First-principles data

hcp Ru(0001) / 11 atomic planes of Ta-terminated WC-type TaN(0001) / hcp Ru(0001) junction, layers given from bottom to top, coincidence supercell of 16:13:16 surface cells, strain ≤ 1.4%, close-packed directions rotated by 14° then 14° from one crystal to the next by DFT-r2SCAN (remark: an idealized interface) → lower-interface interlayer spacing, Ru–TaN 2.30 Å, d_min(Ru-N) between the bottom Ru and the TaN 3.76 Å, d_min(Ru-Ta) between the bottom Ru and the TaN 2.50 Å